Crystal; Space group; Theory; Average nearest-neighbor distance around Mo (CN = 14) [Å]
NbMo4Si; Amm2; r2SCAN; 2.898